{"compound": "adsorbed Ti(NH₃)Cl₄ on N/Ti-terminated TiN(100)", "method": "rev-vdW-DF2", "nearest-neighbour Ti_ads–N_surf distance [Å]": 2.05, "shortest bond from adsorbate Ti to surface Ti [Å]": 3.06, "nearest-neighbour Cl_ads–Ti_surf distance [Å]": 2.49, "Ti–Cl bond length in the adsorbate [Å]": 2.42, "Ti–N bond length in the adsorbate [Å]": 2.29, "N–H bond length in the adsorbate [Å]": 1.02}